At the r2SCAN meta-GGA level, a P substitutional on O in B4 ZnO (μ_tot(q = +2) = 1 μB, μ_tot(q = +1) = 0 μB) (remark: one charge is never the lowest (negative U); the spin is unsure) shows a mass-weighted displacement ΔQ between the charge states (+2/+1) of 5.88 amu^½ Å and a largest displacement of an atom between the charge states (+2/+1) of 0.38 Å. According to HISS, B on Si's site next to Si on N's site in β-Si3N4 [P63/m] (on the N site with 3 Si neighbours at a mean 1.73 Å, net spin 0 μB at charge +2 and 1 μB at charge +1) has a mass-weighted displacement ΔQ between the charge states (+2/+1) of 2.86 amu^½ Å and a largest displacement of an atom between the charge states (+2/+1) of 0.33 Å. At the r2SCAN meta-GGA level, interstitial H in ZnTe [F-43m] (net spin 1 μB at charge 0 and 0 μB at charge -1) (remark: one charge is never the lowest (negative U)) shows a mass-weighted displacement ΔQ between the charge states (0/-1) of 14.70 amu^½ Å and a largest displacement of an atom between the charge states (0/-1) of 2.39 Å. At the HSE06 hybrid DFT level, an Al substitutional on C in 4H-SiC (C_k site, net magnetic moment 1 μB when the charge is +4 and 2 μB when it is +3) (remark: it has rearranged away from the named sites; the spin is unsure) shows a mass-weighted displacement ΔQ between the charge states (+4/+3) of 6.90 amu^½ Å and a largest displacement of an atom between the charge states (+4/+3) of 1.25 Å. At the DD-r2SCAN level, a native O interstitial neighboring a Ga-on-Zn antisite in ZnGaInO4 [P2/m] (cation-ordered structure, total magnetic moment 0 μB for q = +1 and 1 μB for q = 0, metastable configuration at q = +1) (remark: one charge is never the lowest (negative U); the pair isn't bound at some charges) shows a mass-weighted displacement ΔQ between the charge states (+1/0) of 5.97 amu^½ Å and a largest displacement of an atom between the charge states (+1/0) of 0.85 Å. At the r2SCAN meta-GGA level, a Na substitutional on Ga in zinc-blende GaAs (μ_tot(q = -1) = 1 μB, μ_tot(q = -2) = 0 μB) shows a mass-weighted displacement ΔQ between the charge states (-1/-2) of 4.22 amu^½ Å and a largest displacement of an atom between the charge states (-1/-2) of 0.36 Å. According to r2SCAN meta-GGA, Zr on Hf's site in HfO2 [Pca21] (net spin 0 μB at charge 0 and 1 μB at charge -1) has a mass-weighted displacement ΔQ between the charge states (0/-1) of 1.98 amu^½ Å and a largest displacement of an atom between the charge states (0/-1) of 0.18 Å. At the HSE06 hybrid DFT level, interstitial O near the interface of SiO2 on 4H-SiC(11-20) (1.7 Å into the 4H-SiC from interface 2, bonded to 3 Si at charge +2, bonded to 1 C + 1 Si at charge -2) (remark: one site in one model; includes a wider rearrangement of the stack; this method missed its lab check; includes rebonding) shows a mass-weighted displacement ΔQ between the charge states (0/-2) of 7.5 amu^½ Å. According to HSE06 hybrid DFT, In on Al's site near the interface of Al2O3 on As-terminated In0.5Ga0.5As(001) (depth 0.4 Å into a-Al2O3 above interface 1, the upper In0.5Ga0.5As(001) face with As termination, bonded to 4 O) (remark: one site in one model; the glass itself may hold the carrier; includes a wider rearrangement of the stack; not converged with the cell's size; this method missed its lab check; includes rebonding) has a mass-weighted displacement ΔQ between the charge states (0/-2) of 18.0 amu^½ Å. According to DD-r2SCAN, substitutional C neighboring substitutional C in diamond-cubic Ge [Fd-3m] (μ_tot(q = 0) = 0 μB, μ_tot(q = -1) = 1 μB) (remark: the pair isn't bound at some charges) has a mass-weighted displacement ΔQ between the charge states (0/-1) of 9.03 amu^½ Å and a largest displacement of an atom between the charge states (0/-1) of 0.98 Å. According to DD-r2SCAN, a Cr substitutional on Ti in tetragonal TiSrO3 [I4/mcm] (μ_tot(q = +1) = 1 μB, μ_tot(q = 0) = 2 μB) (remark: depends on the cell's size; may include a distortion of the host itself) has a mass-weighted displacement ΔQ between the charge states (+1/0) of 2.92 amu^½ Å and a largest displacement of an atom between the charge states (+1/0) of 0.22 Å. At the DD-r2SCAN level, P on Al's site in wurtzite AlN [P63mc] (net spin 0 μB at charge 0 and 1 μB at charge -1) (remark: one charge is never the lowest (negative U)) shows a mass-weighted displacement ΔQ between the charge states (0/-1) of 3.28 amu^½ Å and a largest displacement of an atom between the charge states (0/-1) of 0.49 Å. According to HISS, a C substitutional on O in rutile SnO2 [P4_2/mnm] (total magnetic moment 1 μB for q = +5 and 0 μB for q = +4, metastable configuration at q = +5) (remark: it has rearranged away from the named sites; one charge is never the lowest (negative U); the same atoms are lower as another defect; an unsure charge correction) has a mass-weighted displacement ΔQ between the charge states (+5/+4) of 4.92 amu^½ Å and a largest displacement of an atom between the charge states (+5/+4) of 0.40 Å. At the HSE06 hybrid DFT level, Sc on Ti's site in anatase TiO2 [I41/amd] (net spin 0 μB at charge +1 and 1 μB at charge 0) (remark: the same atoms are lower as another defect; the spin is unsure; may be a broken-symmetry spin state) shows a mass-weighted displacement ΔQ between the charge states (+1/0) of 2.51 amu^½ Å and a largest displacement of an atom between the charge states (+1/0) of 0.21 Å. According to HISS, interstitial Pt in alpha-Al2O3 [R-3c] (net spin 1 μB at charge +1 and 0 μB at charge 0) has a mass-weighted displacement ΔQ between the charge states (+1/0) of 12.50 amu^½ Å and a largest displacement of an atom between the charge states (+1/0) of 0.79 Å. According to HSE06 hybrid DFT, interstitial-type H defect near the interface of an orthorhombic Hf0.5Zr0.5O2(100) layer on non-crystalline Al2O3 (0.9 Å into the orthorhombic Hf0.5Zr0.5O2 from interface 2, bonded to 1 O at charge +1, bonded to 1 Al + 1 Hf + 1 Zr at charge -1) (remark: one site in one model; this method missed its lab check; includes rebonding) has a mass-weighted displacement ΔQ between the charge states (+1/-1) of 11.2 amu^½ Å. According to r2SCAN meta-GGA, the F interstitial neighboring substitutional S in diamond cubic Si [Fd-3m] (μ_tot(q = +1) = 0 μB, μ_tot(q = 0) = 1 μB) (remark: it has rearranged away from the named sites; depends on the cell's size) has a mass-weighted displacement ΔQ between the charge states (+1/0) of 0.32 amu^½ Å and a largest displacement of an atom between the charge states (+1/0) of 0.02 Å. According to HISS, a Zn substitutional on Zr in monoclinic ZrO2 [P2_1/c] (μ_tot(q = -1) = 1 μB, μ_tot(q = -2) = 0 μB) (remark: one charge is never the lowest (negative U)) has a mass-weighted displacement ΔQ between the charge states (-1/-2) of 3.48 amu^½ Å and a largest displacement of an atom between the charge states (-1/-2) of 0.26 Å. According to r2SCAN meta-GGA, Os on Cd's site in zinc-blende CdTe [F-43m] (net spin 1 μB at charge +1 and 2 μB at charge 0) (remark: the spin is unsure) has a mass-weighted displacement ΔQ between the charge states (+1/0) of 7.38 amu^½ Å and a largest displacement of an atom between the charge states (+1/0) of 0.20 Å. At the r2SCAN meta-GGA level, a Co substitutional on Mg in periclase (MgO) (μ_tot(q = +2) = 1 μB, μ_tot(q = +1) = 0 μB) (remark: the spin is unsure; a lower electronic state was found) shows a mass-weighted displacement ΔQ between the charge states (+2/+1) of 0.90 amu^½ Å and a largest displacement of an atom between the charge states (+2/+1) of 0.06 Å. At the DD-r2SCAN level, a Ti substitutional on Hf in ordered Hf0.5Zr0.5O2 [Pc] (μ_tot(q = 0) = 0 μB, μ_tot(q = -1) = 1 μB) shows a mass-weighted displacement ΔQ between the charge states (0/-1) of 1.96 amu^½ Å and a largest displacement of an atom between the charge states (0/-1) of 0.17 Å. At the HISS level, a vacancy on the O sublattice neighboring a C substitutional on Si in α-quartz SiO2 (total magnetic moment 0 μB for q = +2 and 1 μB for q = +1, metastable configuration at q = +2) (remark: one charge is never the lowest (negative U)) shows a mass-weighted displacement ΔQ between the charge states (+2/+1) of 3.61 amu^½ Å and a largest displacement of an atom between the charge states (+2/+1) of 0.60 Å. According to DD-r2SCAN, Rh on C's site in C [Fd-3m] (net spin 1 μB at charge 0 and 0 μB at charge -1) (remark: the spin is unsure) has a mass-weighted displacement ΔQ between the charge states (0/-1) of 2.21 amu^½ Å and a largest displacement of an atom between the charge states (0/-1) of 0.19 Å. At the r2SCAN meta-GGA level, a Co substitutional on Ga in monoclinic Ga2O3 (Ga site surrounded by 6 O atoms averaging 2.00 Å away, m_tot(q = 0) = 0 μB, m_tot(q = -1) = 1 μB, q = -1 not in its ground-state configuration) (remark: the spin is unsure; a lower electronic state was found) shows a mass-weighted displacement ΔQ between the charge states (0/-1) of 1.81 amu^½ Å and a largest displacement of an atom between the charge states (0/-1) of 0.18 Å. According to HSE06 hybrid DFT, oxygen vacancy (V_O) in the vicinity of the HfSiO4/Si(001) interface (in a-HfSiO4 at a distance of 2.7 Å from interface 1, where the upper Si(001) surface meets HfSiO4, position coordinated to 2 Hf and 1 Si) (remark: one site in one model; one charge is only metastable; includes a wider rearrangement of the stack; not converged with the cell's size; a lower structure may be missing; this method missed its lab check; includes rebonding) has a mass-weighted displacement ΔQ between the charge states (+2/+1) of 7.4 amu^½ Å. According to HSE06 hybrid DFT, a Si substitutional on Y in cubic Y2O3 [Ia-3] (Y site surrounded by 6 O atoms averaging 2.28 Å away, m_tot(q = -1) = 0 μB, m_tot(q = -2) = 1 μB, q = -2 not in its ground-state configuration) (remark: it has rearranged away from the named sites) has a mass-weighted displacement ΔQ between the charge states (-1/-2) of 2.82 amu^½ Å and a largest displacement of an atom between the charge states (-1/-2) of 0.14 Å. At the DD-r2SCAN level, the H interstitial in cubic Sc2O3 [Ia-3] (μ_tot(q = +1) = 0 μB, μ_tot(q = 0) = 1 μB) (remark: one charge is never the lowest (negative U)) shows a mass-weighted displacement ΔQ between the charge states (+1/0) of 2.83 amu^½ Å and a largest displacement of an atom between the charge states (+1/0) of 1.84 Å.